Computed values

| Crystal | Space group | System | Method | Result |
|---|---|---|---|---|
| Pt8Ni | I4/mmm | - | DFT-HSE06 | calculated electronic band gap 0.00 eV |
| Y4FeRuCo2 | Pm | +0.75% biaxial strain in the (010) plane | DFT-PBEsol | total magnetic moment per atom 0.25 μ_B/atom |